- orthorhombic TiPdSi2 (Pmc2_1, No. 26), (010) slab, 9.5 Å thin film: PBEsol density of states within about 0.2 eV of the Fermi energy 0.555 states/eV per atom
- B20 NiSi (P213), (001) surface, 8.9 Å film: PBE (remark: doubtful: the average over energy may be far from the value at the Fermi level itself, and can even change the other way) density of states within about 0.2 eV of the Fermi energy 0.336 states/eV per atom
- hcp Cu, (10-10) slab, 13.1 Å thin film: PBE density of states within about 0.2 eV of the Fermi energy 0.335 states/eV per atom
- tetragonal ZrTa2C3 (I4/mmm, No. 139), (001) slab, 13.5 Å thin film: LDA density of states within about 0.2 eV of the Fermi energy 0.338 states/eV per atom